{"formula": "rock-salt ScS", "sg": "Fm-3m", "case": "zinc-for-scandium substitution (ZnSc), dopant: Zn, 12.5%", "xc": "vdW-DF2", "near-Fermi-level density of states (DOS, window half-width ≈ 0.4 eV) [states/eV per atom]": 0.697}
{"formula": "Ti12NiAl3", "sg": "P4/mmm", "case": "Cd substituting for Al (site 2 of 2), 1 in 6", "xc": "r2SCAN", "near-Fermi-level density of states (DOS, window half-width ≈ 0.4 eV) [states/eV per atom]": 1.202}
{"formula": "HfS2", "sg": "Fd-3m", "xc": "PBEsol", "formation energy [eV per atom]": -1.60}
{"formula": "Cs2AgCuBr6", "sg": "I4/mmm", "case": "(100) surface, 14.8 Å film", "xc": "SOGGA", "E_vac − E_CBM [eV]": 5.54}
{"formula": "Pd2P", "sg": "Fm-3m", "xc": "PET-OMAD-S (machine-learned potential)", "volume [Å3/atom]": 15.0}
{"formula": "Ba2InSbSe5", "sg": "P21", "case": "chlorine-for-selenium substitution (ClSe) (next to 1 In and 2 Sb), on 1 of 20 sublattice sites", "xc": "BEEF-vdW", "remark": "doubtful: it includes the strain energy of another functional's geometry", "substitutional energy [eV]": -0.57}
{"formula": "As3Se2", "sg": "C2/m", "xc": "HSE06+D3(BJ)", "theoretical bandgap energy [eV]": 0.00, "expt.": "As3Se2 (amorphous): optical gap = 1.85 eV (film, unimplanted, optical absorption)"}
{"formula": "KU2Se6", "sg": "Immm", "xc": "LDA", "near-Fermi-level density of states (DOS, window half-width ≈ 0.4 eV) [states/eV per atom]": 1.387, "spin polarization P close to the Fermi level [%]": 82.48, "max. atomic spin moment ms [μB]": 1.792}